compound, space group, system, method, remark, result
InAlP2, "P-4m2, No. 115", Nb_Al, r2SCAN with HSE06 band edges, less sure for a partly filled d or f shell, transition level above valence band (+2/+1) 0.34 eV; transition level below conduction band (+2/+1) 1.93 eV; transition level above valence band (+1/0) 0.88 eV; transition level below conduction band (+1/0) 1.39 eV; transition level above valence band (0/-1) 2.15 eV; transition level below conduction band (0/-1) 0.12 eV
cubic SrTiO3, -, W_i, HSE06 hybrid DFT, "a lower state may be missing; spin-orbit coupling matters here, and is left out; less sure for a partly filled d or f shell; the host's gap is unsure; this method missed its lab check", transition level above valence band (+3/+1) 3.05 eV; transition level below conduction band (+3/+1) 0.28 eV
zircon-type ZrSiO4, -, "N_O, M_tot = 0 μ_B at q = +1, M_tot = 1 μ_B at q = 0", HISS, one charge is never the lowest (negative U); the same atoms are lower as another defect; this method missed its lab check, transition level above valence band (+1/0) 1.93 eV; transition level below conduction band (+1/0) 5.49 eV
diamond-cubic Ge, -, "As_Ge–Bi_Ge, M_tot = 0 μ_B at q = +2, M_tot = 1 μ_B at q = +1", r2SCAN meta-GGA, one charge is never the lowest (negative U); the pair isn't bound at some charges; this method missed its lab check, transition level above valence band (+2/+1) 0.18 eV; transition level below conduction band (+2/+1) 0.27 eV
rhombohedral BaTiO3, -, Pt_Ti, DD-RSH-CAM, "spin-orbit coupling matters here, and is left out; less sure for a partly filled d or f shell; a charge may not be stable", transition level above valence band (+2/+1) 1.07 eV; transition level below conduction band (+2/+1) 4.12 eV; transition level above valence band (+1/0) 1.26 eV; transition level below conduction band (+1/0) 3.93 eV
cubic Sc2O3, Ia-3, interstitial Au, HSE06 hybrid DFT, "a lower state may be missing; spin-orbit coupling matters here, and is left out; less sure for a partly filled d or f shell; the host's gap may be too narrow; this method missed its lab check", transition level above valence band (+3/+2) 1.13 eV; transition level below conduction band (+3/+2) 4.59 eV; transition level above valence band (+2/+1) 1.53 eV; transition level below conduction band (+2/+1) 4.19 eV; transition level above valence band (+1/-1) 3.89 eV; transition level below conduction band (+1/-1) 1.83 eV
MgAl2O4 spinel, -, Be_Mg, HSE06 hybrid DFT, a charge may not be stable; the host's gap may be too narrow, transition level above valence band (+1/0) 0.37 eV; transition level below conduction band (+1/0) 6.81 eV
zinc-blende ZnS, "F-43m, No. 216", As_i, HSE06 hybrid DFT, a lower state may be missing; a charge may not be stable; the host's gap may be too narrow; the guest may have taken a host atom's site; this method missed its lab check, transition level above valence band (+3/+2) 0.65 eV; transition level below conduction band (+3/+2) 2.73 eV; transition level above valence band (+2/+1) 0.65 eV; transition level below conduction band (+2/+1) 2.73 eV
"antimony adatom on a single layer of GaSe in vacuum, with no substrate", -, -, dielectric-dependent range-separated hybrid r2SCAN, the defect holds the carrier little better than the perfect sheet does; such values missed their lab check, transition level above valence band (+2/+1) -0.20 eV; transition level below conduction band (+2/+1) 3.94 eV; transition level relative to the vacuum level (+2/+1) -6.99 eV
corundum-type Ga2O3, -, Ir_Ga, DD-RSH-CAM, "spin-orbit coupling matters here, and is left out; not converged with the cell's size; less sure for a partly filled d or f shell; a charge may not be stable; the carriers may be the host's own; the host's gap may be too wide", transition level above valence band (+4/+3) 0.24 eV; transition level below conduction band (+4/+3) 5.65 eV
cubic Y2O3, -, Ni_i, DD-RSH-CAM, a lower state may be missing; less sure for a partly filled d or f shell; the host's gap may be too wide; this method missed its lab check, transition level above valence band (+2/+1) 5.06 eV; transition level below conduction band (+2/+1) 2.02 eV
α-Al2O3, -, "La_Al–Y_Al, most stable geometry for each charge state", HSE06 hybrid DFT, not checked against measurements, transition level above valence band (+2/+1) 0.46 eV; pressure coefficient of the transition level's height above the valence band (+2/+1) -9 meV/GPa; pressure coefficient of the transition level's depth below the conduction band (+2/+1) 60 meV/GPa
GaAlSb2, "P-4m2, No. 115", "Cl_Sb, atomically ordered alloy", DD-RSH-CAM, "spin-orbit coupling matters here, and is left out; a charge may not be stable", transition level above valence band (0/-1) 1.12 eV; transition level below conduction band (0/-1) 0.04 eV
CdI2-type HfS2, -, N_i, HSE06 hybrid DFT, a lower state may be missing; a charge may not be stable; this method missed its lab check, transition level above valence band (+1/0) 0.21 eV; transition level below conduction band (+1/0) 1.65 eV; transition level above valence band (0/-1) 0.35 eV; transition level below conduction band (0/-1) 1.52 eV
hexagonal La2O3, P-3m1, "Hf on La's site, net spin 0 μB at charge +1 and 1 μB at charge 0, in a metastable form at charge +1", r2SCAN meta-GGA, a lower state was found; one charge is never the lowest (negative U); this method missed its lab check, transition level above valence band (+1/0) 4.02 eV; transition level below conduction band (+1/0) 0.20 eV
Si-I, -, "Bi_Si–Si_i, total magnetic moment 0 μB for q = +1 and 1 μB for q = 0, metastable configuration at q = +1", DD-r2SCAN, it has rearranged away from the named sites, transition level above valence band (+1/0) 0.26 eV; transition level below conduction band (+1/0) 0.89 eV